| Compound | Space group | Theory | Imaginary part of the interband dielectric function at 3 eV | Imaginary part of the interband dielectric function at 5 eV |
|---|---|---|---|---|
| TiBe2 (titanium diberyllide) | Fd-3m | DFT-r2SCAN | 14 | 6.5 |